Simulation summary

r2SCAN with a full core hole predicts that an O atom (of a hydroxyl; neighbours In at 2.15 Å (which has 6 O), In at 2.25 Å (6 O), In at 2.51 Å (6 O); H at 0.991 Å; 0.99 Å from the defect) at interstitial H (charge +1; as a hydroxyl; nearest metals In at 2.5 Å, In at 2.7 Å, Ga at 2.7 Å, Ga at 2.9 Å and In at 3.1 Å) in InGaZnO4 in the amorphous phase (1 eV broadening, energy scale calibrated to ZnO's measured peak) (remark: such values missed their lab check; a learned potential made the glass) has an oxygen K-edge XAS onset (0.25 Mb cross-section threshold) of 533.47 eV, an O K-edge XAS centroid (528–548 eV) of 538.96 eV, a X-ray absorption peak energy E_p (O K edge, 1st of 2 peaks) of 535.1 eV and an O K-edge photoabsorption peak location (no. 2 of 2) of 539.2 eV.